First-principles data

rhombohedral ScAgS2(11-20) (R3m), 7.4 Å thick
functional: HSE06
E_vac − E_VBM: 6.27 eV